{"compound": "the aqueous cleavage of the Al-O bond of Al(OH)F(H2O)-OAl(OH)2(H2O) (a cluster model of Al2O3) by F⁻", "system": "3 further explicit waters, etchant at 1 mol/L, a path on which the metal first binds the new group", "method": "PBE0-D3(BJ)/SMD//B3LYP-D4", "remark": "this method missed its lab check; the metal has fewer neighbors than in many solids, so may react far more easily than its film; the metal may hold too few waters; ωB97M-V's barriers on metals are below measured ones; forms with a further bridge, which can be much lower, were left out", "Gibbs free energy barrier at 25 °C (largest rise from the reactants or any preceding minimum) [kJ/mol]": 28.2, "per-bond log10 TST rate (rate in s⁻¹) for 1 M etchant at T = 25 °C": 7.9}
{"compound": "reaction of the SiO2 model cluster Si(OSiH3)(OH)2-OSiH3 with HF2⁻ and NH4⁺ in water that breaks the Si–O bond", "system": "3 more waters included explicitly, 1 mol dm⁻³ etchant with its components already associated, proceeds associatively", "method": "LC-ωPBE-D3(BJ)/SMD//B3LYP-D4", "remark": "this method missed its lab check", "Gibbs free energy barrier at 25 °C (largest rise from the reactants or any preceding minimum) [kJ/mol]": 60.1, "decadic logarithm of the Eyring–Polanyi rate per bond in s⁻¹ at 25 °C with the pre-formed etchant complex at 1 mol dm⁻³": 2.3}
{"compound": "aqueous-phase Ge–O bond scission by HF + H3O⁺ in the GeO2 model cluster Ge(OH)3-OGeH3", "system": "3 more waters included explicitly, 1 mol dm⁻³ etchant with its components already associated, proceeds associatively", "method": "LC-ωPBE-D3(BJ)/SMD//B3LYP-D4", "remark": "this method missed its lab check", "Gibbs free energy barrier at 25 °C (largest rise from the reactants or any preceding minimum) [kJ/mol]": 41.8, "decadic logarithm of the Eyring–Polanyi rate per bond in s⁻¹ at 25 °C with the pre-formed etchant complex at 1 mol dm⁻³": 5.5}
{"compound": "Si–O bond cleavage in Si(OSiH3)(OH)F-OSiH3 (a cluster model of SiO2) by F⁻ in aqueous solution", "system": "plus 3 explicit H2O, etchant conc. 1 M, proceeding associatively", "method": "LC-ωPBE-D3(BJ)/SMD//B3LYP-D4", "remark": "this method missed its lab check", "Gibbs free energy barrier at 25 °C (largest rise from the reactants or any preceding minimum) [kJ/mol]": 80.0, "per-bond log10 TST rate (rate in s⁻¹) for 1 M etchant at T = 25 °C": -1.2}
{"compound": "rupture of the silicon–chlorine bond in Si(OSiH3)3-Cl (a molecular model of SiO2 with residual chlorine) by the HF2⁻ ion in aqueous medium", "system": "plus 3 explicit H2O, etchant conc. 1 M, proceeding associatively", "method": "r2SCAN-D4/SMD//B3LYP-D4", "remark": "this method missed its lab check", "Gibbs free energy barrier at 25 °C (largest rise from the reactants or any preceding minimum) [kJ/mol]": 37.4, "per-bond log10 TST rate (rate in s⁻¹) for 1 M etchant at T = 25 °C": 6.2}
{"compound": "H3O⁺-promoted acid hydrolysis of the B–O bond of the BF2–OSi(OH)3 cluster in water (model of borosilicate glass)", "system": "plus 3 explicit H2O, etchant conc. 1 M, proceeding associatively", "method": "ωB97M-V/C-PCM//B3LYP-D4", "remark": "this method missed its lab check; rough, as its top isn't a saddle; a lower path may exist; probably too high, as the hydronium must stay beside the bond", "Gibbs free energy barrier at 25 °C (largest rise from the reactants or any preceding minimum) [kJ/mol]": 59.6, "per-bond log10 TST rate (rate in s⁻¹) for 1 M etchant at T = 25 °C": 2.3}
{"compound": "HF2⁻-induced Si–C bond scission in Si(OSiH3)(OH)2–CH3 (low-k OSG cluster model) in aqueous solution", "system": "plus 3 explicit H2O, etchant conc. 1 M, proceeding associatively", "method": "PBE0-D3(BJ)/SMD//B3LYP-D4", "remark": "this method missed its lab check", "Gibbs free energy barrier at 25 °C (largest rise from the reactants or any preceding minimum) [kJ/mol]": 158.3, "per-bond log10 TST rate (rate in s⁻¹) for 1 M etchant at T = 25 °C": -14.9}
{"compound": "Si(OH)3–OSiH3 + H2O (aqueous Si–O cleavage, SiO2 cluster model)", "system": "1 further explicit water, in pure water, an alternative to the lowest path found, associative path", "method": "LC-ωPBE-D3(BJ)/SMD//B3LYP-D4", "remark": "this method missed its lab check", "Gibbs free energy barrier at 25 °C (largest rise from the reactants or any preceding minimum) [kJ/mol]": 115.6}
{"compound": "hydrolysis of Al(OH)2(H2O)–OAl(OH)2(H2O) (a cluster mimicking Al2O3) at the Al–O bond promoted by NH3(aq)", "system": "hydrolysis reaction, 3 additional explicit waters, etchant concentration 1 mol/L", "method": "ωB97M-V/SMD//B3LYP-D4", "remark": "this method missed its lab check; the metal has fewer neighbors than in many solids, so may react far more easily than its film; the metal may hold too few waters; ωB97M-V's barriers on metals are below measured ones; forms with a further bridge, which can be much lower, were left out", "Gibbs free energy barrier at 25 °C (largest rise from the reactants or any preceding minimum) [kJ/mol]": 38.3, "per-bond log10 TST rate (rate in s⁻¹) for 1 M etchant at T = 25 °C": 6.1}
{"compound": "silicon–carbon bond rupture by F⁻ together with NH4⁺ in water for the SiF3–CH3 cluster representing a low-k organosilicate", "system": "3 more waters included explicitly, 1 mol dm⁻³ etchant with its components already associated, proceeds associatively", "method": "r2SCAN-D4/SMD//B3LYP-D4", "remark": "this method missed its lab check", "Gibbs free energy barrier at 25 °C (largest rise from the reactants or any preceding minimum) [kJ/mol]": 113.2, "decadic logarithm of the Eyring–Polanyi rate per bond in s⁻¹ at 25 °C with the pre-formed etchant complex at 1 mol dm⁻³": -7.0}
{"compound": "water-induced rupture of the Ge–Ge bond in the model germanium cluster GeH2(GeH3)-GeH3 with the aid of HF in aqueous medium", "system": "extra explicit H2O: 3, etchant: 1 mol/L, pathway: direct, no adduct", "method": "ωB97M-V/SMD//B3LYP-D4", "remark": "this method missed its lab check; ωB97M-V's barriers for Ge and SiGe are far above those from measured etch rates", "Gibbs free energy barrier at 25 °C (largest rise from the reactants or any preceding minimum) [kJ/mol]": 164.9, "per-bond log10 TST rate (rate in s⁻¹) for 1 M etchant at T = 25 °C": -16.1, "log k_2 (Eyring, per bond, k_2 in M⁻¹ s⁻¹, 25 °C, infinite dilution)": -16.1}
{"compound": "aqueous cleavage of the Al-F bond of AlF2(H2O)3-F by F⁻", "system": "explicit solvation by 3 further H2O, 1 mol dm⁻³ etchant, mechanism in which the metal first coordinates the new ligand", "method": "r2SCAN-D4/SMD//B3LYP-D4", "remark": "this method missed its lab check; ωB97M-V's barriers on metals are below measured ones", "Gibbs free energy barrier at 25 °C (largest rise from the reactants or any preceding minimum) [kJ/mol]": 41.7, "per-bond log10 TST rate (rate in s⁻¹) for 1 M etchant at T = 25 °C": 5.5}